Calculations on TiAu2Ga (No. 225) with GGA-PBEsol (remark: doubtful: the average over energy may be far from the value at the Fermi level itself, and can even change the other way) yield an electronic density of states near the Fermi level (within about 0.2 eV) of 0.571 states/eV per atom.
Calculations on Nb3V2Cr (No. 65) (+3.6% equibiaxial strain in (001), other strain components zero) with optB88-vdW yield an electronic density of states near the Fermi level (within about 0.2 eV) of 1.535 states/eV per atom.
Calculations on Nb3Co4Zn (No. 166) (using the Cr3Co4Zn cell parameters) with LDA yield an electronic density of states near the Fermi level (within about 0.2 eV) of 0.958 states/eV per atom.
Calculations on ScB2C2 (No. 140) with LAK yield an electronic density of states near the Fermi level (within about 0.2 eV) of 0.205 states/eV per atom.
With LAK, we obtain for Co2HfSi2 (No. 139) an electronic density of states near the Fermi level (within about 0.2 eV) of 0.386 states/eV per atom.
With HSE, we obtain for TaNb3CN (No. 8) an electronic density of states near the Fermi level (within about 0.2 eV) of 0.459 states/eV per atom.
With HSE, we obtain for PtPd3 (No. 139) an electronic density of states near the Fermi level (within about 0.2 eV) of 1.395 states/eV per atom and an avg. Fermi velocity vF of 3.356 10⁵ m/s.
With r2SCAN+SOC, we obtain for RuPt (No. 141) an electronic density of states near the Fermi level (within about 0.2 eV) of 0.984 states/eV per atom and an avg. Fermi velocity vF of 4.454 10⁵ m/s.
With HSE, we obtain for LaPdMnGe2 (No. 119) ((110) in-plane biaxial strain of -1%) an electronic density of states near the Fermi level (within about 0.2 eV) of 0.238 states/eV per atom, an electron spin polarization in an energy window around EF of 14.56 %, a largest local spin magnetic moment μ_spin of 4.272 μB, an E_strain of 2.386 meV atom⁻¹ and a mean in-plane stress σ∥ (positive = tensile) of -1.824 GPa.
With PBEsol+D3, we obtain for Mg2B (P-3m1) an electronic density of states near the Fermi level (within about 0.2 eV) of 0.295 states/eV per atom.
With HISS, we obtain for Sn2Se (No. 194) (remark: doubtful) an electronic density of states near the Fermi level (within about 0.2 eV) of 0.393 states/eV per atom.
Calculations on Au2In2SnSb (No. 115) with rVV10 yield an electronic density of states near the Fermi level (within about 0.2 eV) of 0.438 states/eV per atom.
With r2SCAN+rVV10, we obtain for Mn2CoIn (No. 216) (remark: not the ground state) an electronic density of states near the Fermi level (within about 0.2 eV) of 0.722 states/eV per atom, an avg. Fermi velocity vF of 3.291 10⁵ m/s, an electron spin polarization in an energy window around EF of -44.53 % and a largest local spin magnetic moment μ_spin of 3.774 μB.
Calculations on Al4AsSbBi2 (No. 10) (at p = 2 GPa) with GGA-PBEsol yield an electronic density of states near the Fermi level (within about 0.2 eV) of 0.422 states/eV per atom.
With AM05, we obtain for BaMgHg2Al2 (No. 164) an electronic density of states near the Fermi level (within about 0.2 eV) of 0.406 states/eV per atom.
Calculations on AgGaSn2 (No. 123) with HISS yield an electronic density of states near the Fermi level (within about 0.2 eV) of 0.315 states/eV per atom and an avg. Fermi velocity vF of 11.26 10⁵ m/s.
With r²SCAN, we obtain for Nb3Ru (No. 123) an electronic density of states near the Fermi level (within about 0.2 eV) of 0.609 states/eV per atom, an avg. Fermi velocity vF of 4.768 10⁵ m/s, an arithmetic mean of the Voigt and Reuss shear moduli of 74.02 GPa, an isotropic Young's modulus in the Voigt–Reuss–Hill (VRH) scheme of 199.2 GPa, an elastic stiffness coefficient c11 of 319.7 GPa and an elastic stiffness coefficient c12 of 192.1 GPa.
Calculations on Ba2CuSeO6 (No. 225) with r²SCAN yield an electronic density of states near the Fermi level (within about 0.2 eV) of 0.217 states/eV per atom, an electron spin polarization in an energy window around EF of -99.17 % and a largest local spin magnetic moment μ_spin of 0.607 μB.
Calculations on Mg2Cu3P (R-3m) (on the lattice of Mg2Cu3As) with r2SCAN+D3(BJ)-ATM yield an electronic density of states near the Fermi level (within about 0.2 eV) of 0.254 states/eV per atom.
With HSE, we obtain for Ru3Rh (Pmm2) an electronic density of states near the Fermi level (within about 0.2 eV) of 0.728 states/eV per atom and an avg. Fermi velocity vF of 6.002 10⁵ m/s.
With LDA+SOC, we obtain for SnWSe2Te2 (No. 156) an electronic density of states near the Fermi level (within about 0.2 eV) of 0.307 states/eV per atom.
Calculations on La3Zn2Al (No. 123) with SCAN yield an electronic density of states near the Fermi level (within about 0.2 eV) of 0.998 states/eV per atom.
Calculations on LaPd4Ag2 (I4/mmm) with GGA-PBEsol yield an electronic density of states near the Fermi level (within about 0.2 eV) of 0.407 states/eV per atom, an arithmetic mean of the Voigt and Reuss shear moduli of 37.24 GPa, an isotropic Young's modulus in the Voigt–Reuss–Hill (VRH) scheme of 102.2 GPa, an elastic stiffness coefficient c11 of 174.2 GPa, an elastic stiffness coefficient c12 of 130.4 GPa and an elastic stiffness coefficient c13 of 99.10 GPa.
Calculations on SnGeC6 (No. 156) with HSE yield an electronic density of states near the Fermi level (within about 0.2 eV) of 0.063 states/eV per atom, an arithmetic mean of the Voigt and Reuss shear moduli of 136.7 GPa, an isotropic Young's modulus in the Voigt–Reuss–Hill (VRH) scheme of 340.4 GPa, an elastic stiffness coefficient c11 of 373.1 GPa, an elastic stiffness coefficient c12 of 143.9 GPa and an elastic stiffness coefficient c13 of 87.17 GPa.